At the LAK level, GaAl5Sb4As2 [Pm] (remark: doubtful: it includes the strain energy of another functional's geometry) shows a ΔE_mix vs. Pmm2 GaAl5As6 and Pmm2 GaAl5Sb6 of 23.88 meV per atom.